DFT results

- Ni4Au2Ge7 [C2/m]: r2SCAN theoretical band gap with spin-orbit coupling 0.00 eV
- Sr2AuSb2 [C2/m]: HSE06 theoretical band gap with spin-orbit coupling 0.00 eV
- La2Au5Sn3 [C2/c]: r2SCAN theoretical band gap with spin-orbit coupling 0.00 eV
- Ta4Ni3S16 [C2/m]: HSE06 theoretical band gap with spin-orbit coupling 0.00 eV
- Y2SbS [R-3m]: r²SCAN+rVV10 theoretical band gap with spin-orbit coupling 0.00 eV
- YRuIr [Imma]: r2SCAN theoretical band gap with spin-orbit coupling 0.00 eV
- La2SnTe [R-3m]: HSE06 theoretical band gap with spin-orbit coupling 0.00 eV
- MnAm2SbO7 [Imma]: r²SCAN+U theoretical band gap with spin-orbit coupling 0.00 eV
- HfZrPdCu [Amm2]: r2SCAN theoretical band gap with spin-orbit coupling 0.00 eV
- ThTe [Pm-3m]: HSE06 theoretical band gap with spin-orbit coupling 0.00 eV
- LaPtSn [P-62m]: r2SCAN theoretical band gap with spin-orbit coupling 0.00 eV
- Zr2MnPt [P4/mmm]: r2SCAN theoretical band gap with spin-orbit coupling 0.00 eV
- NdAu3Al7 [R-3c]: r2SCAN (remark: 4f levels left out) theoretical band gap with spin-orbit coupling 0.00 eV
- Y6C2TeSe3 [C2/m]: HSE06 theoretical band gap with spin-orbit coupling 0.00 eV
- HgZnSn2Sb4 [I-4]: HSE06 theoretical band gap with spin-orbit coupling 0.00 eV
- ScIr2Al [P4/mmm]: r2SCAN theoretical band gap with spin-orbit coupling 0.00 eV